Formula  System  Method  Remark  ¹⁷O quadrupolar coupling constant C_Q [MHz]
low-density amorphous InGaZnO₄ (5.53 g/cm³)  O atom (bonded to 1 In, 1 Ga and 2 Zn; 3.03 Å from the defect) at an O vacancy (charge 0; the missing O was bonded to 2 In and 1 Ga; nearest metals In at 1.5 Å, Ga at 1.7 Å, In at 2.5 Å, Zn at 3.2 Å and In at 3.5 Å)  HSE06 on r2SCAN geometries  such values missed their lab check; a learned potential made the glass  3.17